At the r2SCAN+rVV10 level, SiH2(NHtBu)2 adsorbed on Ru(0001), with a full layer of H in fcc hollows (non-dissociative adsorption, θ = 0.63 nm⁻²) (remark: at best metastable, as a reacted form is lower in r2SCAN+rVV10) shows a shortest interfacial Si-Ru bond, adsorbate Si to substrate Ru of 2.45 Å, a shortest interfacial H-Ru bond, adsorbate H to substrate Ru of 1.65 Å, a largest-magnitude change in Si-H bond length on adsorption (signed) of 0.229 Å and a largest-magnitude change in C-N bond length on adsorption (signed) of 0.012 Å.
According to r2SCAN+rVV10, F₂ on AlN(0001) with the top Al atoms 75% NH₂- and 25% NH₃-covered (coverage 1.00 per nm², reacted: split into HF (with H from the surface, unbound) and F (on Al), 1 F-F bond opened) (remark: the slab has an unscreened polarization field) has a shortest interfacial F-Al bond, adsorbate F to substrate Al of 1.73 Å, a shortest interfacial F-H bond, adsorbate F to substrate H of 0.95 Å and a d_min(H···F) for N-H···F hydrogen bonds donated by the surface of 1.96 Å.
At the transition-state theory on optB88-vdW//r2SCAN+rVV10 level, the reaction RuO4 → RuO3* + O* at a full inhibitor layer of 1,3-dimethylimidazol-2-ylidene (bound by IMe → C5H7N2* + ½ H2; 3.4 per nm²), less one molecule per cell, on TiN(100) (clean surface) (in-plane cell area 1.78 nm², pressure of the gas 10 Pa) (remark: not checked against measurements; from a constrained structure, not a true saddle; its electronic state is in doubt; other bonds change too; with estimated vibrations) shows a common logarithm of the rate coefficient for the reverse process (per second) at 250 °C of 3.2 and a log10 of the reaction probability per surface collision at 250 °C of 0.0.
According to transition-state theory on r2SCAN+rVV10, the reaction HfCp(NMe2)3 → C11H22HfN3* + H* (by C-H scission; HfCp(NMe2)3 = (cyclopentadienyl)tris(dimethylamido)hafnium) at a full inhibitor layer of butanoic acid (bound by nPrCOOH → C4H7O* + O* + ½ H2; 4.0 per nm²) on clean W(110) surface (in-plane cell area 1.48 nm², pressure of the gas 10 Pa) (remark: not checked against measurements; with estimated vibrations) has an Arrhenius activation energy Ea with the adsorbed state as initial state, T = 250 °C of 0.80 eV, a log10 of the attempt frequency for reaction from the adsorbed state in s⁻¹ at 250 °C of 8.2, a log k (base 10, k in s⁻¹) for the surface reaction from the adsorbed state at 250 °C of 0.5 and a log10 of the reaction probability per surface collision at 250 °C of -9.7.
According to RPBE//rev-vdW-DF2, the reaction Rh(acac)(cod)* → Rh(cyclo[CH2CH2CHCHCH2CHCHCH])(acac)* + H* on Rh(111) precovered with 5.1 H per nm² (1.57 nm² cell, acac: acetylacetonate, cod: 1,5-cyclooctadiene) (remark: it binds differently on the clean surface) has a coverage-induced shift of the transition-state energy from its clean-surface value, both relative to the gas phase of 0.28 eV.
At the HSE06 ΔSCF on r2SCAN geometries level, W at the Hf position (W_Hf) in ordered Hf₀.₅Zr₀.₅O₂ (Pc) (polar orthorhombic phase, Hf and Zr in alternate (001) planes, charge +2, atom: O with 1 W at 1.84 Å, 1 Hf at 2.32 Å and 1 Zr at 2.39 Å, 1.8 Å from the defect) (remark: such values missed their lab check) shows an O 1s binding energy shift with respect to the corresponding site in the pristine bulk of 1.33 eV and an O 1s core-level binding energy shift relative to the average over O sites in the perfect crystal of 1.09 eV.
According to r2SCAN, an In atom (with a share of the trapped electrons; neighbours O at 2.17, 2.18 and 2.19 Å; nearest metal In at 2.90 Å; 3.46 Å from the defect) at interstitial H (charge -1; as a hydroxyl; nearest metals Ga at 2.4 Å, In at 2.6 Å, In at 2.6 Å, Ga at 2.8 Å and In at 2.9 Å) in indium gallium oxide (amorphous, 2 In per 1 Ga) (remark: not checked against measurements; a learned potential made the glass; metals trap two of the electrons, and in HSE06 such forms are almost never as stable as charge +1; without the cell's charged background, about 0.2 eV higher per unit of positive charge; with the core hole its sign may differ) has an initial-state ΔBE(In 1s) vs. the In mean in the defect-free film of 0.45 eV and an initial-state chemical shift of the In 1s XPS binding energy from the same atom's defect-free value of -0.19 eV.
According to CCSD(T)//ωB97X-D3(BJ), the electron-induced heterolytic cleavage MoOBr₄ → MoOBr₃⁺ + Br⁻ in the gas phase (remark: not checked against measurements; some of this molecule's thresholds have a large triples correction) has a thermodynamic threshold energy at 0 K of 6.37 eV.
According to r2SCAN molecular dynamics, the recoil ejection of SiH2 from the surface of (100)-oriented Si (2×1 reconstruction, starting termination of one H per dimer atom, subsequent HCl uptake of 0.8 nm⁻²) (single 6.438 eV recoil event, entire SiH₂ fragment knocked perpendicularly away from the surface, initially held by 2 Si–Si bonds with its Si atom 1.78 Å lower than the highest atom, lateral cell area 1.18 nm², 0 K) has an attractive force drawing SiH₂ back to the surface after 8.47 fs of 3.00 eV/Å, an attractive force drawing SiH₂ back to the surface after 18.21 fs of 3.57 eV/Å, an attractive force drawing SiH₂ back to the surface after 29.14 fs of 3.25 eV/Å, an attractive force drawing SiH₂ back to the surface after 47.27 fs of 2.44 eV/Å, an attractive force drawing SiH₂ back to the surface after 87.03 fs of 0.54 eV/Å and an attractive force drawing SiH₂ back to the surface after 157.49 fs of -0.03 eV/Å.
According to RPBE, Si substituting for Al at the Σ3 (112)[1-10] symmetric tilt grain boundary in CsCl-type NiAl (one solute atom per 0.80 nm²) (remark: not checked against measurements) has a change in ideal work of separation per segregant atom, Rice-Wang thermodynamic model, segregant at its most favourable site on either fracture surface (negative if embrittling) of -0.35 eV.
According to ωB97M-V//ωB97X-D3(BJ), the gas-phase dissociation TiCl3(OtBu)⁻ → TiCl3 + OtBu⁻ (remark: not checked against measurements) has a ΔE_diss(0 K) of 4.63 eV.
At the ωB97M(2)//PBE0-D3(BJ) level, the gas-phase reaction SnCl3(OSiMe3) → SnCl3 + OSiMe3 (remark: not checked against measurements) shows a ΔH_diss(298 K) of the bond of 391.3 kJ mol⁻¹.